First-principles data

amorphous InGaZnO4 of low density (5.53 g/cm³), Ga atom (bonded to 5 O; 2.92 Å from the defect) at an O vacancy holding one H (charge +1; as H on metal; the missing O was bonded to 1 In and 2 Zn; nearest metals Zn at 1.5 Å, Zn at 1.6 Å, In at 2.5 Å, Ga at 2.9 Å and Zn at 3.4 Å) / r2SCAN (remark: such values missed their lab check; a learned potential made the glass) / quadrupole interaction constant C_Q of the ⁷¹Ga nucleus 26.2 MHz / electric field gradient asymmetry parameter 0.54